First-principles data

Within r2SCAN+rVV10, a surface Ti atom (bonded to 5 C; 0.1 Å below the surface's top heavy atom; one of 13 alike) of bare (100) face of TiC is found to have a shortest bond length Ti-C of 2.08 Å and a longest bond length Ti-C of 2.16 Å.